{"compound": "Si vacancy with added H near the interface of SiO2 on 4H-SiC(11-20)", "system": "4H-SiC side, 2.3 Å from interface no. 1", "method": "r2SCAN", "remark": "one site in one model; shallow levels aren't counted; the passivant doesn't stay bonded at the defect; the defect moves or rebonds away from this site; its rebonding leaves an atom further out short of a bond; its depth differs with its charge", "equilibrium defect charge at EF − EV = 0, referenced to the 4H-SiC valence band [e]": 2, "thermodynamically stable charge state with the Fermi level at the 4H-SiC CBM [e]": -2}